r2SCAN+rVV10 predicts that the reaction C4H9* + H2 → C4H10 + H* at a full inhibitor layer of butanethiol (bound by BuSH → C4H9* + S* + ½ H2; 2.7 per nm²) on bare (110) face of tungsten (1.48 nm² cell) (remark: this method missed its lab check on layers' densities and losses; a higher saddle may lie on the way) has an activation barrier (from the adsorbed state) of 0.09 eV, a transition-state energy (relative to the separated reactants) of 0.02 eV and a largest barrier from a minimum on the path itself of 1.11 eV.
r2SCAN+rVV10//rev-vdW-DF2 gives CH3NH2 adsorbed on Si-terminated CoSi2(111) (remark: the same calculation in rev-vdW-DF2 missed its lab check) an adsorption energy (negative if bound) of -1.38 eV and a formation energy (against CH4(g), NH3(g) and H2(g)) of -0.23 eV.